First-principles data

BaGaH₅ [Pmn2₁, no. 31] was studied in r2SCAN, where its average E_des (full H₂ desorption) equals 0.56 eV per molecule and its theoretical weight loss on complete H₂ release equals 2.38 %.

Within r2SCAN, Mg2CoH5 [P4/nmm] is found to have an average E_des (full H₂ desorption) of 0.96 eV per molecule and a theoretical weight loss on complete H₂ release of 4.48 %.